Simulation summary

| Crystal | Symmetry | System | Theory | Remark | Result |
|---|---|---|---|---|---|
| amorphous indium gallium oxide (1:5 In:Ga) with one O replaced by F | - | at an O site originally bonded to Ga at 1.82 Å, Ga at 1.85 Å, In at 2.13 Å | hybrid DFT (HSE06) | a learned potential made the glass; not checked against measurements; one site in one model; includes a lasting rearrangement of the glass | (+/-) CTL below the CBM -0.42 eV |
| HCOOH adsorbed on amorphous SiO2 with 4.1 Si-CH3 per nm² | - | coverage 0.69 per nm², intact | HSE06-D3//r²SCAN+rVV10 | not checked against measurements; one small patch, and a learned potential made the glass; at best metastable, as a reacted form is lower in r2SCAN+rVV10 | adsorption energy, defined as E(adsorbate/surface) − E(surface) − E(free adsorbate) -0.54 eV |
| monoclinic (P21/c) ZrO2 with N on 3.12% of the anion sites and F on 3.12% of the anion sites | - | stress-free, Zr32O60N2F2 cell | DFT (LDA) | not checked against measurements | direction-averaged optical permittivity 5.33 |
| Au1 Li2 Tl1 | F-43m | r2SCAN structure | r²SCAN + Boltzmann transport with a constant mean free path | this method missed its lab check; the lattice has imaginary phonons at 295 K in one or more functionals | 295 K ordinary Hall coeff. (low field, − for electrons, + for holes) 0.596 ×10⁻¹⁰ m³/C |